First-principles data

| Formula | Case | Theory | Remark | Adsorbate binding energy E_b (more negative = stronger binding) [eV] |
|---|---|---|---|---|
| SiHMe3 adsorbed on fluorinated monoclinic ZrO2(-111), with 18.0 F per nm² | intact molecule, surface coverage 0.75 nm^-2 | r2SCAN+rVV10 | not checked against measurements; the surface is metastable, as it has a lower form; a bond of the surface opens | -0.80 |